formula & space group & method & remark & volume [Å³ per atom] \\
\hline
Pd3IrPt2Ge3 & Pm & r²SCAN & - & 15.4 \\
GaAlNSb & Pmm2 & SevenNet-0 (machine-learned potential) & doubtful: it relaxed to a cell whose proportions differ from the given one's by over 8% & 18.8 \\